When the elementary step MoO₂Br₂* → MoO₂Br* + Br* on Zn-covered Mo(110) with 14.3 preadsorbed Zn atoms per nm² (supercell area of 1.12 nm²) is calculated with RPBE//rev-vdW-DF2 (remark: the top lies below the separated reactants or products), the activation barrier relative to the adsorbed reactant is -0.03 eV and the transition-state energy referenced to the vapor-phase reactant is 0.04 eV.
We ran optB86b-vdW on r²SCAN geometries on interstitial Fe in W2C in P-31m (remark: not checked against measurements) and found that its heat of solution of Fe from bulk iron is 2.84 eV.